Calculations on a S dopant on an O site in Ta₄Ba₃O₁₂ [#229] (8.33% S) with HSE06 yield an average DOS within approximately ±0.4 eV of the Fermi level of 0.181 states/eV per atom.
Calculations on ordered Hf₀.₂₅Zr₀.₇₅O₂ [#121] with GGA-PBEsol yield a calculated widest band gap in the vicinity of the Fermi level of 4.090 eV and a calculated occupied-unoccupied gap of 4.090 eV.
Calculations on CuBa₂P₂O₈ (001) [#12] (19.8 Å film) with vdW-DF-cx (remark: not the ground state) yield a calculated band gap of 0.00 eV.
With r²SCAN, we obtain for CuAuZr (112̄0) [#187] (11.2 Å film) a specific surface energy of 1.95 J/m^2.
Calculations on Ir₃Ru (111) [#221] (6.6 Å film) with r²SCAN yield an average DOS within approximately ±0.2 eV of the Fermi level of 1.188 states/eV per atom.
With HSE06, we obtain for a Mn dopant on a Ta site in MAX-phase GaTa₂C (1 in 16) a ΔE_sub of 1.48 eV.
Calculations on BaAsF [Cmcm] with SevenNet-l3i5 (machine-learned potential) yield a V/N of 24.1 Å³ per atom.
Calculations on Hg substituting for Al in FeCoAl2 [P4/mmm] (under +2.25% of biaxial strain in the (001) plane, 12.5% Hg) with GGA-PBEsol yield a lattice constant a of 2.894 angstrom, a unit-cell edge length c of 5.706 angstrom, an average distance from the dopant site to its 14 nearest neighbors of 2.696 angstrom and a change in average atomic volume of 2.347 %.
Calculations on a neutral O vacancy in Ba2FeBiO6 [I4/mmm] (30-atom cell, from the pure elements) with GGA-PBEsol (remark: not the ground state) yield a formation enthalpy of 1.65 eV.
Calculations on neutral interstitial O in AuAgSr₂O₄ [#12] (24-atom cell, from the pure elements) with GGA-PBEsol yield a formation enthalpy of 0.72 eV.
With r²SCAN, we obtain for the (0001) surface of Nb3N2 [R-3c] (10.3 Å film) an E_vac − E_F of 4.77 eV.
Calculations on Sn₃Pt₂Sc₃ (101̄0) [#189] (12.8 Å film) with SOGGA yield an average DOS within approximately ±0.2 eV of the Fermi level of 0.523 states/eV per atom.
Calculations on Sc₃GeTe₂ (010) [#15] (18.1 Å film) with SOGGA yield an average DOS within approximately ±0.2 eV of the Fermi level of 0.477 states/eV per atom.
Calculations on Co₃Ru (112̄0) [#187] (3.8 Å film) with optPBE-vdW yield a net magnetization of 1.30 μB/atom.
With HSE06, we obtain for a neutral missing In atom (site 1 of 4) in ordered In₀.₈Al₀.₂P₀.₈Sb₀.₂ [#8] (30-atom cell) a calculated widest band gap in the vicinity of the Fermi level of 0.424 eV, a calculated occupied-unoccupied gap of 0.000 eV and a highest spin magnetic moment among all atomic sites of 0.207 μB.
With r²SCAN, we obtain for Nb2VSe4 [C2/m] (remark: not the ground state) a V/N of 19.9 Å³ per atom.
Calculations on MoWLa₂C₃ (010) [#8] (8.5 Å film) with HSE06 yield a calculated band gap of 0.00 eV.
Calculations on a nanosheet of MoAg₂Br₆ [#148] (2 layers) with r²SCAN yield an average DOS within approximately ±0.2 eV of the Fermi level of 0.611 states/eV per atom, a spin polarization P close to the Fermi level of 94.07 % and a highest spin magnetic moment among all atomic sites of 1.970 μB.
Calculations on C substituting for N (next to 3 In, 1 Sc and 2 Y) in YScInN3 [P2/m] (1 in 12) with LDA (remark: doubtful: it includes the strain energy of another functional's geometry) yield a ΔE_sub of 4.19 eV.
Calculations on a Ge dopant on an In site in ordered In₀.₅Al₀.₅Bi [#122] (1 in 8) with HSE06 (remark: doubtful: it includes the strain energy of another functional's geometry) yield a ΔE_sub of 1.07 eV.
Calculations on Hf2TiN2 [C2/m] with PET-OMat-S (machine-learned potential) yield a B_0 of 199 GPa.
Calculations on a Hf dopant on an Y site in RhYMg [#157] (1 in 9) with LDA (remark: doubtful: it includes the strain energy of another functional's geometry) yield a ΔE_sub of 0.59 eV.
With r²SCAN+rVV10, we obtain for a neutral missing Ni atom in Ni₂H [#164] (27-atom cell) (remark: doubtful) a total spin magnetic moment of the cell of 6.872 μB.
With HSE06, we obtain for La2Ni2GeSi [P4mm] an average DOS within approximately ±0.4 eV of the Fermi level of 0.517 states/eV per atom.